DFT results

| Crystal | System | Theory | Remark | Result |
|---|---|---|---|---|
| P in place of one Ni atom in the top plane of the ferromagnetic Ni(111) surface | - | rev-vdW-DF2 | this method missed its lab check on pure metals | substitution energy of P for Ni (P referenced to gas-phase PH3 minus 3/2 H2, Ni to ferromagnetic bulk Ni) -2.13 eV; segregation energy ΔE_seg referenced to a like site 4.0 Å beneath the surface (negative values favour this site) -0.86 eV |
| EtCp adsorbed on Ir(211) | - | rev-vdW-DF2 | this method missed its lab check | formation energy referenced to gas-phase CH4 and H2 4.07 eV |
| Mo in place of one N atom 2.1 Å below the TiN(100) surface | - | RPBE on rescaled rev-vdW-DF2 geometries | the same calculation in rev-vdW-DF2 missed its lab check on pure metals; metastable, as a structure with a displaced host atom lies over 1 eV lower | substitution energy (Mo taken from solid Mo, N returned to gaseous NH3 minus 3/2 H2) 9.38 eV; segregation energy ΔE_seg referenced to a like site 4.3 Å beneath the surface (negative values favour this site) 0.36 eV |
| otherwise hydrogen-covered Si0.75Ge0.25(001)-(2×1) surface, epitaxially strained to the Si lattice parameter (−1.0%) | reaction SiHCl3(g) → SiHCl2* + Cl* (dissociative adsorption) at the two atoms of one dimer (bare Ge and bare Ge), 2.36 nm² cell | r²SCAN+rVV10 | one random arrangement of the alloy | zero-point energy correction to the activation energy from the adsorbed state -0.01 eV; zero-point energy correction to the transition-state energy relative to the separated reactants 0.00 eV; zero-point vibrational energy (ZPVE) correction to the adsorption energy of the reactant before it reacts 0.01 eV; ZPE contribution to the overall reaction energy, from the separated reactants to the product 0.02 eV |